First-principles data

Compound, System, Method, Remark, Result
"amorphous mixed oxide of indium, gallium and zinc in the atomic proportions 5:1:6", "In atom (neighbours O at 2.09, 2.18, 2.24, 2.26 and 2.33 Å; H at 1.87 Å; nearest metal In at 3.06 Å; 1.87 Å from the defect) at an O vacancy holding two H (charge 0; as two H on metals; the missing O was bonded to 3 In; nearest metals In at 2.0 Å, In at 2.4 Å, In at 2.5 Å, In at 2.6 Å and In at 3.1 Å)", LAK on r2SCAN geometries, "such values missed their lab check, which had only other elements; a learned potential made the glass; includes a lasting rearrangement of the glass", ¹¹⁵In quadrupole coupling C_Q (eQV_zz/h) -174 MHz; η (EFG) 0.66
bare monoclinic HfO2 (-111) slab, "band of the symmetric N-C stretch of CH3 bonded to N (mixed with the rock of CH3 bonded to N; one mode per cell) at the reacting site after the step SiMe3(NMe2) → SiMe3* + NMe2*, cell area 1.3 nm²", DFT-PBEsol, "not checked against measurements; the product may have lower forms; rough, from few k-points", in-plane IR intensity per cell (x + y) 25 km/mol